Computed values

Compound & Space group & Case & Theory & Remark & Result \\
\hline
Sn$_{3}$TiSSe$_{7}$ & P3m1 & - & vdW-DF-cx & doubtful: the gap is so narrow that the bands may be crossed or inverted & computed band gap E$_{g}$ 0.03 eV \\
Hg3SeTe2 & I-4m2 & +3.6% shear strain between [100] and [001] & PBEsol & - & strain energy 2.614 meV per atom; σ$_{shear}$ 0.724 GPa \\